otherwise H-covered Si(001)-2×1, with its top three layers of Ge, reaction Cl* + H* → HCl(g) (recombinative desorption) at the two atoms of one dimer (Ge-Cl and Ge-H), 2.36 nm² cell; transition-state theory on rev-vdW-DF2//r2SCAN+rVV10 (remark: r2SCAN+rVV10 missed its lab check on barriers; the products lie above the transition state); log10 of the rate constant in s⁻¹ at 400 °C: 2.2; log10 of the rate constant in s⁻¹ at 600 °C: 4.8; log10 of the rate constant in s⁻¹ at 800 °C: 6.3; log10 of the rate constant in s⁻¹ at 1000 °C: 7.4
a-SiO2 with 4.1 OH/nm², reaction O-H* + O-SiH2(NEt2)* → (O)2SiH2* + HNEt2 (later ligand exchange; following O-H* + SiH2(NEt2)2 → O-SiH2(NEt2)* + HNEt2; the grafted Si is bonded to one O of the surface), 1.45 nm² supercell; transition-state theory on RPBE//r2SCAN+rVV10 (remark: r2SCAN+rVV10 missed its lab check on barriers; may be largely strain; one patch of a glass that a learned potential made); log10 of the rate constant in s⁻¹ at 100 °C: 5.0; log10 of the rate constant in s⁻¹ at 200 °C: 6.6; log10 of the rate constant in s⁻¹ at 300 °C: 7.6; log10 of the rate constant in s⁻¹ at 400 °C: 8.2
N-adatom-decorated GaN(0001)-(2×2) covered with H apart from the reacting site, reaction NH2* + H* → NH3(g) (recombinative desorption) at an adatom and the nearest rest atom (N-H and Ga-NH2), 1.05 nm² supercell; transition-state theory on rev-vdW-DF2//r2SCAN+rVV10 (remark: r2SCAN+rVV10 missed its lab check on barriers; the products lie above the transition state); log10 of the rate constant in s⁻¹ at 700 °C: 4.1; log10 of the rate constant in s⁻¹ at 900 °C: 5.6; log10 of the rate constant in s⁻¹ at 1100 °C: 6.6
W(110) whose terrace holds 3.5 Cl atoms per nm², etch step *WO2Cl + *Cl → WO2Cl2(g) (the W is an adatom, and takes Cl from the terrace), 1.13 nm² supercell; transition-state theory on RPBE//r2SCAN+rVV10 (remark: not checked against measurements; the products lie above the transition state); log10 of the rate constant for crossing the barrier (in s⁻¹) at 25 °C: 6.1; log10 of the rate constant for crossing the barrier (in s⁻¹) at 250 °C: 8.9; log10 of the rate constant for crossing the barrier (in s⁻¹) at 600 °C: 10.3
H/Si(111), reaction SiHCl3(g) + H* → SiHCl2* + HCl(g) (exchange with a surface group; the two bonds swap partners) at a surface Si atom, cell area 1.15 nm²; transition-state theory on HSE06-D3(BJ)//r2SCAN+rVV10 with a CCSD(T) cluster correction (remark: not checked against measurements); log10 of the rate constant (s⁻¹) for reaction from the adsorbed state at 800 °C: 0.9
H-covered Ge(110), reaction H* + H* → H2(g) (recombinative desorption) at two bonded surface atoms (Ge-H and Sn-H), 1.36 nm² cell; transition-state theory on r2SCAN+rVV10 (remark: this method missed its lab check on barriers; a higher saddle may lie on the way; the surface rearranged as it relaxed); log10 of the rate constant in s⁻¹ at 300 °C: -2.8; log10 of the rate constant in s⁻¹ at 400 °C: -0.4; log10 of the rate constant in s⁻¹ at 500 °C: 1.5
clean Si(001)-(2×1) surface, εxx = εyy = +1.5%, reaction S (adatom) + Si (top layer) → S (top layer) + Si (adatom) (an adatom's exchange into the top layer), 2.44 nm² supercell; transition-state theory on r2SCAN+rVV10 (remark: not checked against measurements; a bare dimer is flat rather than buckled in some state; a higher saddle may lie on the way; a structure isn't fully relaxed; its electronic state is in doubt; on this stretched face a flat dimer may be lower; the path was followed in a higher electronic state); log10 of the rate constant in s⁻¹ at 400 °C: -0.6; log10 of the rate constant in s⁻¹ at 600 °C: 2.6; log10 of the rate constant in s⁻¹ at 800 °C: 4.6; log10 of the rate constant in s⁻¹ at 1000 °C: 6.0
bare Ir(111), reaction F* + SiF3* → SiF4 (ligand's removal by a reducing agent's fragment; following SiF4 → SiF3* + F*; the grafted Si is bonded to one Ir of the surface), 1.02 nm² cell; transition-state theory on rev-vdW-DF2//r2SCAN+rVV10 (remark: not checked against measurements); log10 of the rate constant in s⁻¹ at 100 °C: 7.2; log10 of the rate constant in s⁻¹ at 200 °C: 8.3; log10 of the rate constant in s⁻¹ at 300 °C: 9.0; log10 of the rate constant in s⁻¹ at 400 °C: 9.5
hydroxylated monoclinic-phase HfO2 (-111), OH site density 2.3 per nm² terminal plus 2.3 per nm² bridging, reaction O-H* + AlMe3 → O-AlMe2* + CH4 (first ligand exchange), 1.31 nm² supercell; transition-state theory on rev-vdW-DF2//r2SCAN+rVV10 (remark: r2SCAN+rVV10 missed its lab check on barriers); log10 of the rate constant in s⁻¹ from the adsorbed state at 100 °C: 7.5; log10 of the rate constant in s⁻¹ from the adsorbed state at 200 °C: 8.8; log10 of the rate constant in s⁻¹ from the adsorbed state at 300 °C: 9.6; log10 of the rate constant in s⁻¹ from the adsorbed state at 400 °C: 10.1
clean Cu(111), reaction Et* → CH2=CH2* + H* (ligand's decomposition on a metal; following C2H6 → Et* + H), 0.88 nm² supercell; transition-state theory on rev-vdW-DF2//r2SCAN+rVV10; log10 of the rate constant in s⁻¹ at 100 °C: 4.4; log10 of the rate constant in s⁻¹ at 200 °C: 6.1; log10 of the rate constant in s⁻¹ at 300 °C: 7.3; log10 of the rate constant in s⁻¹ at 400 °C: 8.2
H-covered Si(001)-2×1, reaction C (second layer) + Si (top layer) → C (top layer) + Si (second layer) (direct exchange between the top two layers; the two bonded atoms swap places directly, with no adatom or vacancy to help), 2.36 nm² cell; transition-state theory on RPBE//r2SCAN+rVV10 (remark: not checked against measurements; a spin crossing wasn't calculated; a structure isn't fully relaxed; its electronic state is in doubt); log10 of the rate constant in s⁻¹ at 400 °C: -7.5; log10 of the rate constant in s⁻¹ at 600 °C: -2.6; log10 of the rate constant in s⁻¹ at 800 °C: 0.4; log10 of the rate constant in s⁻¹ at 1000 °C: 2.5
Ge(001)-2x1:H, reaction H* + H* → H2(g) (recombinative desorption) with one atom from each of two neighbouring top atoms that aren't dimerised (GeH-H and GeH-H), 2.56 nm² supercell; transition-state theory on RPBE//r2SCAN+rVV10 (remark: r2SCAN+rVV10 missed its lab check on barriers; a lower path may exist); log10 of the rate constant in s⁻¹ at 300 °C: -0.4; log10 of the rate constant in s⁻¹ at 400 °C: 2.0; log10 of the rate constant in s⁻¹ at 500 °C: 3.7
clean Si(001)-2×1, with one Sb atom in the nearest like top site that isn't bonded to the site, reaction GeH4(g) → GeH3* + H* (dissociative adsorption) at the two atoms of one dimer (bare Si and bare Si), 2.36 nm² cell; transition-state theory on r2SCAN+rVV10 (remark: this method missed its lab check on barriers); log10 of the rate constant in s⁻¹ from the adsorbed state at 800 °C: 10.7; log10 of the rate constant in s⁻¹ from the adsorbed state at 1000 °C: 10.9
amorphous Si3N4 with 4.3 NH2 and 4.3 NH per nm², reaction N-H* + HfCl4 → N-HfCl3* + HCl (first ligand exchange), 1.16 nm² supercell; transition-state theory on HSE06-D3(BJ)//r2SCAN+rVV10 (remark: r2SCAN+rVV10 missed its lab check on barriers; a lower path may exist; its edge-sharing tetrahedra may be unusually reactive; one patch of a glass that a learned potential made; the products lie above the transition state); log10 of the rate constant in s⁻¹ from the adsorbed state at 100 °C: -0.9; log10 of the rate constant in s⁻¹ from the adsorbed state at 200 °C: 2.2; log10 of the rate constant in s⁻¹ from the adsorbed state at 300 °C: 4.2; log10 of the rate constant in s⁻¹ from the adsorbed state at 400 °C: 5.6
otherwise clean 2×1-reconstructed Ge(001) with the first atom's dimer partner replaced by one B atom, reaction H* + H* → H2(g) (recombinative desorption) at neighbouring atoms of two dimers in one row (Ge-H and Ge-H), 2.56 nm² supercell; transition-state theory on HSE06-D3(BJ)//r2SCAN+rVV10 (remark: r2SCAN+rVV10 missed its lab check on barriers); log10 of the rate constant in s⁻¹ at 300 °C: -0.8; log10 of the rate constant in s⁻¹ at 400 °C: 1.3; log10 of the rate constant in s⁻¹ at 500 °C: 2.9
hydroxylated rutile SnO2(110) with 4.7 on-top OH and 4.7 bridging OH per square nanometre, reaction O-H* + InEt3 → O-InEt2* + C2H6 (first ligand exchange), 1.29 nm² supercell; transition-state theory on r2SCAN+rVV10 (remark: this method missed its lab check on barriers; a lower path may exist; other bonds change too; sensitive to the slab's thickness); log10 of the rate constant in s⁻¹ from the adsorbed state at 100 °C: 11.8; log10 of the rate constant in s⁻¹ from the adsorbed state at 200 °C: 12.0; log10 of the rate constant in s⁻¹ from the adsorbed state at 300 °C: 12.2
clean Si(001)-(2×1) with one top-layer P neighbour that is not bonded to the reaction site, at the nearest like site, reaction GeH4(g) → GeH3* + H* (dissociative adsorption) at the two atoms of one dimer (bare Si and bare Si), 2.36 nm² supercell; transition-state theory on rev-vdW-DF2//r2SCAN+rVV10 (remark: r2SCAN+rVV10 missed its lab check on barriers); log10 of the rate constant in s⁻¹ from the adsorbed state at 800 °C: 10.6; log10 of the rate constant in s⁻¹ from the adsorbed state at 1000 °C: 10.8
amorphous InGaZnO4 with 6.9 OH per nm², reaction O-H* + Si2Cl6 → O-Si(SiCl3)Cl2* + HCl (first ligand exchange; SiCl3 = trichlorosilyl), 1.16 nm² cell; transition-state theory on HSE06-D3(BJ)//r2SCAN+rVV10 (remark: r2SCAN+rVV10 missed its lab check on barriers; a barrierless path may exist; a more strongly bound state lies off this path; one patch of a glass that a learned potential made; the products lie above the transition state); log10 of the rate constant in s⁻¹ from the adsorbed state at 100 °C: 8.0; log10 of the rate constant in s⁻¹ from the adsorbed state at 200 °C: 9.0; log10 of the rate constant in s⁻¹ from the adsorbed state at 300 °C: 9.6; log10 of the rate constant in s⁻¹ from the adsorbed state at 400 °C: 10.0